Calculated properties

[r²SCAN] Lu4N2O3 [C2/m]: lowest optical phonon at the zone centre (negative if imaginary) = 72.26 cm⁻¹, mean lattice thermal conductivity at 300 K = 8.166 W/(m K), mean lattice thermal conductivity at 300 K with a single isotope of each element = 8.169 W/(m K)
[GGA-PBEsol] CdZn2Se3 [P3m1]: lowest optical phonon at the zone centre (negative if imaginary) = 36.29 cm⁻¹
[rVV10] HfSSe [P3m1]: lowest optical phonon at the zone centre (negative if imaginary) = 18.69 cm⁻¹
[HSE12] MgYAu2Cd2 [P-3m1], (0001) biaxial strain, ε = +1%: lowest optical phonon at the zone centre (negative if imaginary) = 48.54 cm⁻¹
[GGA-PBEsol] Na3AgTe [P63/m]: lowest optical phonon at the zone centre (negative if imaginary) = -35.01 cm⁻¹
[r²SCAN] Al4N3P [P3m1], in the Ga4N3P lattice: lowest optical phonon at the zone centre (negative if imaginary) = 116.9 cm⁻¹
[GGA-PBEsol] HgCd3STe3 [R3m]: lowest optical phonon at the zone centre (negative if imaginary) = 20.00 cm⁻¹
[r²SCAN] InTaO4 [I4_1md]: lowest optical phonon at the zone centre (negative if imaginary) = 77.14 cm⁻¹, mean lattice thermal conductivity at 300 K = 9.987 W/(m K), lattice thermal conductivity across the c axis at 300 K = 9.354 W/(m K), lattice thermal conductivity along the c axis at 300 K = 11.25 W/(m K), mean lattice thermal conductivity at 300 K with a single isotope of each element = 9.992 W/(m K)
[HSE] ZrTiAs [I4/mmm], at 5 GPa: lowest optical phonon at the zone centre (negative if imaginary) = 123.9 cm⁻¹
[HISS] RuB2 [Pmmn], (100) biaxial strain, ε = +0.5%: lowest optical phonon at the zone centre (negative if imaginary) = 168.2 cm⁻¹
[rigid-ion Morse (force field)] BaCu2O2 [I4_1/amd], +3% shear deformation between [100] and [001]: lowest optical phonon at the zone centre (negative if imaginary) = -39.43 cm⁻¹
[HSE] ScPt2Pb [Fm-3m], in the ScCo2Pb lattice: lowest optical phonon at the zone centre (negative if imaginary) = 62.77 cm⁻¹